LC-ωPBE predicts that a Si dangling bond (backed by three Si, a centre of the Pb family) near the interface of Si(110) topped by SiO$_{2}$ and then HfO$_{2}$ (0.8 Å into the Si from interface 4, the lower (110) face of Si against SiO2, total charge 0, reaction: Si• + H2 → Si-H + H) (remark: one path at one site in one model; the released atom ends up bonded, not free; the same calculation in HSE06 missed its lab check) has an energy of the initial state with respect to the neutral dangling bond plus free H$_{2}$ of 0.33 eV, a relative energy of the transition state (zero: separated neutral dangling bond and H$_{2}$ gas molecule) of 1.26 eV and an energy of the final state with respect to the neutral dangling bond plus free H$_{2}$ of 0.23 eV.
optB88-vdW//rev-vdW-DF2 predicts that CH$_{2}$C(CH$_{2}$)NH* dissociating to CH$_{2}$C(CH$_{2}$)N* + H* on Al/Cu-terminated η2-CuAl(001) (b < c < a) (remark: not checked against measurements) has a reaction energy E$_{rxn}$, non-interacting separate adsorbates of 0.29 eV.